Q: What does HSE give for hexagonal Ti₂GaO (P6₃/mmc, no. 194)?
A: The average DOS within approximately ±0.4 eV of the Fermi level is 0.498 states/eV per atom.

Q: What does rev-vdW-DF2 give for tetragonal Ru₂CuAl₂ (I4mm, no. 107)?
A: The average DOS within approximately ±0.4 eV of the Fermi level is 0.883 states/eV per atom.